tungsten disilicide, (2 1 -1) face, C11b structure, unreconstructed, vicinal to (110), third lowest-energy edge termination in PBEsol at midway chemical potentials, whose least coordinated atom is W with 5 neighbours, with 1 fewer Si atom per period than the crystal and its terraces would have by RPBE on rescaled PBEsol geometries (remark: not checked against measurements) -> surface energy σ (chemical potentials midway between the pure elements' limits) 2.90 J/m²